## monoclinic Ga2NP (Cm), +0.5% uniaxial strain along [001]
PBE+D3(BJ) results
strain-induced change in total energy: 0.196 meV atom⁻¹
uniaxial stress σ (positive in tension): 0.799 GPa

## Si-XII
GFN1-xTB (tight binding) results
bulk elastic modulus: 72 GPa
observed: bulk modulus 108 GPa (Si-XII (r8), pressure derivative fixed at 5, compression)

## trigonal AlInN2 (P3m1), at 6 GPa
DFT-PBE results
V/N: 13 Å³/atom

## orthorhombic Al3InP2As2 (Pmm2)
DFT-r2SCAN results
electron effective mass m*: 0.30 m₀